Calculated properties

Task: estimate the transition-state theory on optB88-vdW//r²SCAN+rVV10 result for the reaction Ru(EtCp)2 → Ru(EtCp)* + EtCp* (Ru(EtCp)2 = bis(ethylcyclopentadienyl)ruthenium) at a full inhibitor layer of acetic acid (bound by AcOH → C2H3O2* + ½ H2; 6.8 per nm²) on bare Co(0001) (1.47 nm² cell, gas at 10 Pa) (remark: not checked against measurements; a structure isn't fully relaxed; a surface atom is drawn up, over an unknown barrier; from a constrained structure, not a true saddle; the final products' energy is unknown; with estimated vibrations).
Answer: log10(net TOF / s⁻¹) at 150 °C, without competing reactions -52.1, log10(net TOF / s⁻¹) at 250 °C, without competing reactions -42.4 and log10(net TOF / s⁻¹) at 350 °C, without competing reactions -35.8